Calculated properties

monoclinic ReGe₂ (C2/m) was studied in r2SCAN, where its density equals 11.40 g/cm^3, its energy above the lowest-energy combination of other phases equals 34 meV/atom, its cohesion energy equals 5.07 eV/atom and its DOS(EF) equals 0.38 per eV per atom.

Within r2SCAN, rhombohedral ScHfCu₂As₃ (R3m) is found to have a density of 7.61 g/cm^3, an energy above the lowest-energy combination of other phases of 6 meV/atom, a cohesion energy of 4.64 eV/atom and a DOS(EF) of 0.14 per eV per atom.

half-Heusler TiNiSb was studied in r2SCAN, where its density equals 7.31 g/cm^3, its energy above the lowest-energy combination of other phases equals 53 meV/atom, its cohesion energy equals 4.50 eV/atom and its DOS(EF) equals 0.73 per eV per atom.

tetragonal ThUO₄ (P4/mmm) was studied in r2SCAN, where its density equals 10.44 g/cm^3, its energy above the lowest-energy combination of other phases equals 27 meV/atom and its cohesion energy equals 7.71 eV/atom.

Within r2SCAN, Zr7C3S6 (P-31m) is found to have a density of 5.14 g/cm^3, an energy above the lowest-energy combination of other phases of -1 meV/atom, a cohesion energy of 6.63 eV/atom and a DOS(EF) of 0.22 per eV per atom.

tetragonal Hg₂CdZnS₄ (P4̄m2) was studied in r2SCAN, where its density equals 6.09 g/cm^3 and its cohesion energy equals 2.45 eV/atom.

Within r2SCAN, AgCu2O4 (P21) is found to have a density of 6.45 g/cm^3, an energy above the lowest-energy combination of other phases of 46 meV/atom, a cohesion energy of 3.62 eV/atom and a DOS(EF) of 0.10 per eV per atom.

Ba2Ru3O10 (C2/m) was studied in r2SCAN, where its density equals 6.29 g/cm^3, its energy above the lowest-energy combination of other phases equals 24 meV/atom, its cohesion energy equals 5.13 eV/atom and its DOS(EF) equals 0.32 per eV per atom.